Calculated properties

WCl6 on the (101) face of low-cristobalite SiO2 bearing 4.9 single silanol groups per nm² (molecular adsorption, coverage 0.61 nm⁻²) was studied in HSE06-D3//r2SCAN+rVV10 (remark: the same calculation in r2SCAN+rVV10 missed its lab check), where its adsorption energy (negative if bound) equals -0.64 eV.

H2/Si(100)-p(2×2), clean surface with buckled dimers (molecular adsorption, coverage 0.85 nm⁻²) was studied in rev-vdW-DF2//r2SCAN+rVV10 (remark: the same calculation in r2SCAN+rVV10 missed its lab check), where its adsorption energy (negative if bound) equals -0.07 eV.

Within r2SCAN+rVV10 in VASP, F2 on fluorinated α-Al2O3(0001), bridging F density 15.3 × 10¹⁴ cm⁻² (molecular adsorption, coverage 0.73 nm⁻²) (remark: not checked against measurements) is found to have an adsorption energy (negative if bound) of -0.12 eV.

trisilylamine adsorbed on amorphous HfO2 with 6.7 OH per nm² (molecular adsorption, coverage 0.84 nm⁻²) was studied in r2SCAN+rVV10 (remark: not checked against measurements; one small patch, and a learned potential made the glass), where its adsorption energy (negative if bound) equals -0.83 eV.